{"compound": "corundum (Al2O3)", "system": "Zr-N pair (Zr_Al–N_O), charge -1, spin 1/2, about C1 symmetry, nucleus: Zr with 1 N at 2.06 Å and 5 O at 2.07 to 2.22 Å, part of the defect and with the most spin", "method": "HSE06 hybrid DFT", "remark": "hardly checked against measurements for such a metal; much of the isotropic part may be the PAW potential's error; the isotropic part is numerically unsure by about 3 MHz; the orbital term is left out, and may be large; the isotropic part lacks core polarization", "zirconium-91 principal hyperfine coupling (smallest in magnitude) [MHz]": 104, "zirconium-91 principal hyperfine coupling (intermediate in magnitude) [MHz]": 117, "zirconium-91 principal hyperfine coupling (largest in magnitude) [MHz]": 190}
{"compound": "amorphous Ga-Zn oxide (Ga:Zn = 1:2)", "system": "Zn atom (bonded to 3 O; to 4 O without the defect; 3.26 Å from the defect) at an O vacancy (charge +2; the missing O was bonded to 3 Zn; nearest metals Zn at 1.8 Å, Zn at 1.9 Å, Ga at 3.0 Å, Ga at 3.1 Å and Ga at 3.2 Å)", "method": "r2SCAN meta-GGA", "remark": "not checked against measurements; a learned potential made the glass; includes a lasting rearrangement of the glass; without the cell's charged background, about 0.2 eV higher per unit of positive charge; with the core hole its sign may differ", "ΔE_B(Zn 1s, initial state) with respect to the pristine-film Zn average [eV]": 0.49, "change in the atom's initial-state Zn 1s binding energy on introducing the defect [eV]": 0.80}